Ni5Hf (Cmmm) by DFT-PBEsol (remark: without LO-TO splitting) → highest Γ-point phonon frequency 269 cm-1
CdPb6Te7 (I4/mmm) by DFT-PBEsol (remark: doubtful) → ⟨ε∞⟩ 30.25, zero-frequency electronic refractive index (directional average) 5.500
CaRh2O6 (P-31m) by MACE-MPA-0 (machine-learned potential) → volume 13 A^3/atom
Ga4PtRu2 (I4/mmm) by HISS+SOC → electronic density of states near the Fermi level (within about 0.2 eV) 0.217 states/eV per atom
SbRh3 (Pm-3m), (001) plane strained biaxially by +1.2% by HISS → computed Eg 0.0 eV
Ga7P3As2Sb2 (R3m) by PET-OMat-S (machine-learned potential) → lowest optical-branch frequency at the BZ center (negative for an imaginary mode) 31.48 cm-1
ZrHfN2O (I4mm) by MS0 → computed minimum vertical band gap 2.466 eV
Pb2Ge2SeTe3 (R-3m) by DFT-PBEsol → G_Hill 34.64 GPa, VRH Young's modulus 84.86 GPa, C11 93.44 GPa, C12 20.13 GPa, C13 38.54 GPa, C33 81.76 GPa
ZnV2O6 (C2), -0.75% biaxial strain in the (100) plane by PET-OMat-S (machine-learned potential) → volume 14 A^3/atom
NbW (Cmmm) by DFT (LDA) → electronic density of states near the Fermi level (within about 0.2 eV) 0.628 states/eV per atom, mean Fermi velocity ⟨vF⟩ 7.496 10⁵ m/s
CoFeRe (P3m1) by DFT-PBEsol → volume 12 A^3/atom
Al3In2As3P2 (R3m), (0001) plane strained biaxially by -0.5% by DFT-PBEsol → E(ε) − E(0) 0.563 meV atom⁻¹, average in-plane stress (σxx + σyy)/2 (tensile > 0) -0.761 GPa
NiLaBaO4 (I4mm) by optB88-vdW → electronic density of states near the Fermi level (within about 0.2 eV) 0.168 states/eV per atom
In3RuBa (Pm-3m) by SevenNet-0 (machine-learned potential) → bulk modulus 68 GPa
Sc2InAl3N6 (P-3m1), +1.6% biaxial strain in the (0001) plane by DFT-r2SCAN → volume 10 A^3/atom
In3NaP2Te2 (P-4m2) by DFT-PBEsol → lowest optical-branch frequency at the BZ center (negative for an imaginary mode) 20.32 cm-1